Compound  System  Method  Remark  Initial-state part of the Sn 3d5/2 shift (relative to Sn bonded to 4 Cl in gaseous SnCl4) [eV]
hydroxylated wurtzite ZnO(0001), with 5.6 bridging OH per nm²  Sn atom (in ClHOSn; bonded to O and Cl, and to 2 O of the surface) of the adsorbed product of the step O-SnCl3* + H2O → O-SnCl2(OH)* + HCl (earlier: SnCl4 binds at O-H and loses Cl as HCl), coverage 0.92 per nm²  r2SCAN ΔSCF on r2SCAN+rVV10 geometries  not checked against measurements; the slab has an unscreened polarization field; the product may have lower forms  -3.79